Computed values

With HSE06@PBE, we obtain for BaCa2Sb2 (P-3m1) a calculated direct gap E_g,dir of 2.143 eV.
With PBE, we obtain for a (100)-oriented surface of PtNiGeSi (P2₁) (9.7-Å-thick slab) a surface formation energy of 0.6 J m⁻².